First-principles data

crystal, space group, theory, result
KRuH2Cl8, P-1, r2SCAN+rVV10, electron density-of-states effective mass 14 m₀; effective density of states in the conduction band at 300 K 1.3e+21 per cm³; spacing of the two lowest conduction bands in the spin channel of the CBM 0.01 eV; m_h* 7.4 m₀; effective hole mass for density of states calculations 10 m₀; effective density of states in the valence band at 300 K 8.4e+20 per cm³
Al3 F12 Na1 Tl2, No. 166, r²SCAN, electron density-of-states effective mass 6.4 m₀; effective density of states in the conduction band at 300 K 4.1e+20 per cm³; gap to the next-higher conduction band 0.26 eV; m_h* 17 m₀; effective hole mass for density of states calculations 25 m₀; effective density of states in the valence band at 300 K 3.2e+21 per cm³
Ge1 Np1 O5 Tl1, No. 15, r²SCAN, electron density-of-states effective mass 8.0 m₀; effective density of states in the conduction band at 300 K 5.6e+20 per cm³; spacing of the two lowest conduction bands in the spin channel of the CBM 0.00 eV; m_h* 26 m₀; effective hole mass for density of states calculations 13 m₀; effective density of states in the valence band at 300 K 1.2e+21 per cm³
PrEr3S6, P21/m, r²SCAN, electron density-of-states effective mass 0.78 m₀; effective density of states in the conduction band at 300 K 1.7e+19 per cm³; gap to the next-higher conduction band 0.63 eV; m_h* 0.73 m₀; effective hole mass for density of states calculations 0.97 m₀; effective density of states in the valence band at 300 K 2.4e+19 per cm³
LiCm2RuO6, P21/c, r²SCAN, electron density-of-states effective mass 2.0 m₀; effective density of states in the conduction band at 300 K 7.1e+19 per cm³; spacing of the two lowest conduction bands in the spin channel of the CBM 0.00 eV; energy distance to the bottom of the conduction band of opposite spin 2.38 eV; m_h* 3.4 m₀; effective hole mass for density of states calculations 3.5 m₀
Mg3 O4 Zn1, No. 8, r²SCAN, electron density-of-states effective mass 0.33 m₀; effective density of states in the conduction band at 300 K 4.8e+18 per cm³; gap to the next-higher conduction band 4.07 eV; m_h* 2.8 m₀; effective hole mass for density of states calculations 5.0 m₀; effective density of states in the valence band at 300 K 2.8e+20 per cm³
2H-AgAlO2, -, r²SCAN, electron density-of-states effective mass 0.65 m₀; effective density of states in the conduction band at 300 K 1.3e+19 per cm³; gap to the next-higher conduction band 1.44 eV; m_h* 2.6 m₀; effective hole mass for density of states calculations 17 m₀; effective density of states in the valence band at 300 K 1.8e+21 per cm³
Co1 H3 Lu1, No. 63, r²SCAN, electron density-of-states effective mass 1.0 m₀; effective density of states in the conduction band at 300 K 2.6e+19 per cm³; spacing of the two lowest conduction bands in the spin channel of the CBM 0.00 eV; m_h* 1.9 m₀; effective hole mass for density of states calculations 3.2 m₀; effective density of states in the valence band at 300 K 1.4e+20 per cm³
CsAlF4, P-62m, r²SCAN, electron density-of-states effective mass 0.57 m₀; effective density of states in the conduction band at 300 K 1.1e+19 per cm³; gap to the next-higher conduction band 0.74 eV; m_h* 25 m₀; effective hole mass for density of states calculations 21 m₀; effective density of states in the valence band at 300 K 2.5e+21 per cm³
Mg3 O8 P2, No. 2, r²SCAN, electron density-of-states effective mass 0.48 m₀; effective density of states in the conduction band at 300 K 8.3e+18 per cm³; gap to the next-higher conduction band 1.98 eV; m_h* 28 m₀; effective hole mass for density of states calculations 20 m₀; effective density of states in the valence band at 300 K 2.2e+21 per cm³
C1 N6 O1, No. 62, r2SCAN+rVV10, electron density-of-states effective mass 9.9 m₀; effective density of states in the conduction band at 300 K 7.8e+20 per cm³; gap to the next-higher conduction band 0.00 eV; m_h* 3.8 m₀; effective hole mass for density of states calculations 8.5 m₀; effective density of states in the valence band at 300 K 6.2e+20 per cm³
C22H28CuN2O10, No. 2, r2SCAN+rVV10, electron density-of-states effective mass 9.2 m₀; effective density of states in the conduction band at 300 K 7e+20 per cm³; spacing of the two lowest conduction bands in the spin channel of the CBM 0.61 eV; energy distance to the bottom of the conduction band of opposite spin 0.63 eV; effective hole mass for density of states calculations 13 m₀; effective density of states in the valence band at 300 K 1.1e+21 per cm³